DFT results

Calculations on hexagonal Cu3 V1 in P6_3/mmc with r2SCAN yield a density of 8.033 g/cm³, a mean distance to the nearest neighbour of 2.572 Å, a lattice constant a of 5.256 Å, a lattice constant c of 4.175 Å and a mean distance from the Cu site to its 12 nearest neighbours of 2.601 Å. With r2SCAN, we obtain for rhombohedral Fe1 Te6 Ti3 in R-3 a density of 6.777 g/cm³, a mean distance to the nearest neighbour of 2.671 Å, a lattice constant a of 6.598 Å, a lattice constant c of 18.82 Å and a mean distance from the Fe site to its 6 nearest neighbours of 2.629 Å.